formula, case, method, remark, conduction-band offset from the electrode Fermi level (P away from the interface) [eV], Φn (P pointing toward the interface) [eV], hole barrier Φh at the interface with negative bound polarization charge [eV], hole SBH at the interface on the head side of the polarization vector [eV]
metal-ferroelectric-metal stack of (001)-oriented P4mm KNbO3 and Au(001) electrodes at zero bias, "17 cation planes thick, ending in KO, fcc Au strained to fit the film, abrupt single-domain model", LDA on r²SCAN+rVV10 geometries, "the same calculation in HSE06 missed its lab check; a band edge is near the Fermi level in r2SCAN+rVV10, so carriers may spill into the film", 1.46, 1.10, 0.07, 0.43
a shorted capacitor of wurtzite AlN (0001) between Ru(0001) electrodes, "8 cation planes thick, hcp Ru strained to fit the film, abrupt single-domain model", RPBE on r²SCAN+rVV10 geometries, the same calculation in HSE06 missed its lab check; sensitive to the k-mesh, 2.61, 2.79, 1.73, 1.55
a shorted capacitor of wurtzite AlN (0001) between W(110) electrodes, "12 cation planes thick, bcc W strained to fit the film, abrupt single-domain model", TASK on r²SCAN+rVV10 geometries, the same calculation in HSE06 missed its lab check, 2.85, 3.75, 3.18, 2.27
metal-ferroelectric-metal stack of (001)-oriented P4mm BaTiO3 and Pd(001) electrodes at zero bias, "abrupt interfaces, fcc Pd strained to match a single-domain film of 16 cation planes, TiO2-terminated below and BaO-terminated above, Pup state formed spontaneously from P_down", spin-polarized r²SCAN+rVV10 on geometries relaxed without spin, the same calculation in HSE06 missed its lab check, 0.61, 0.71, 1.62, 1.52
short-circuited Cr(110)/wurtzite GaN(0001)/Cr(110) capacitor, "8 cation planes thick, bcc Cr strained to fit the film, single domain", spin-polarized r²SCAN+rVV10 on geometries relaxed without spin, "the same calculation in HSE06 missed its lab check; an interface reacted; sensitive to spin; carriers spilled into the film in r2SCAN+rVV10, so barriers and fields reflect a pinned band edge, not the interface; in GaN, electron barriers came out too high and hole barriers too low", -0.15, 1.57, 2.44, 0.72
short-circuited Mo(110)/Hf0.5Zr0.5O2(001)/Mo(110) capacitor with a polar Pca2_1 film, "monodomain layer 8 cation planes thick, ordered cation sublattice, abrupt junctions, bcc Mo strained to be commensurate with the layer, P measured from cubic fluorite, N-rich upper interface (1/2 extra per outermost cation), polarized toward it", PBEsol with a finer k-mesh on r²SCAN+rVV10 geometries, the same calculation in HSE06 missed its lab check, 1.41, 1.36, 2.64, 2.69
short-circuited Ru(0001)/Hf0.5Zr0.5O2(111)/Ru(0001) capacitor with a polar Pca2_1 film, "6 cation planes thick, ordered alloy, hcp Ru strained to fit the film, abrupt single-domain model, polarization counted from cubic fluorite, with 1/2 O removed and 1/2 F added for each outermost cation at its top interface, polarized toward the top interface", RPBE on r²SCAN+rVV10 geometries, the same calculation in HSE06 missed its lab check, 1.59, 1.68, 2.52, 2.42
wurtzite AlN(0001) slab between two NiAl(110) contacts held at equal potential, "film thickness 8 cation planes, CsCl-structured NiAl strained in-plane to match the film, atomically sharp interfaces, single-domain state", LDA on r²SCAN+rVV10 geometries, the same calculation in HSE06 missed its lab check; the electrode is strained by up to 6.0%, 1.98, 2.37, 2.35, 1.96